Calculated properties

| Formula | System | Method | Remark | Relative energy (polar Pca2_1 film = 0) [meV per formula unit] |
|---|---|---|---|---|
| polar orthorhombic (Pca21) ZrO2 with Ga on 6.25% of the cation sites and compensating vacancies on 1.56% of the O sites | clamped to the polar phase's (111) plane at -1% biaxial strain, in its own lowest orientation, one quasi-random Zr30Ga2O63 cell | LDA | not checked against measurements; the polar phase is strongly distorted; the best-oriented polar phase is strongly distorted | 0.0 |
| Y:Hf₀.₅Zr₀.₅O₂ in the antipolar Pbca phase, 12.5 cation% Y, with compensating V_O on 3.12% of O sites | clamped to the polar phase's (001) plane at +2% biaxial strain, in its own lowest orientation, one quasi-random Hf14Zr14Y4O62 cell | r²SCAN+rVV10 | not checked against measurements | -17.6 |